DFT results

PET-OMAD-S+D3(BJ) (machine-learned potential) predicts that ScGa2AlN4 (Pm) has a lowest optical phonon at the zone centre (negative if imaginary) of 137.0 cm⁻¹.

MACE-MPA-0 (machine-learned potential) gives hafnium(IV) oxide (P42/nmc) ((001) in-plane biaxial strain of -3%) an energy relative to the unstrained cell of 38.78 meV/atom and a mean in-plane stress, positive in tension of -19.23 GPa.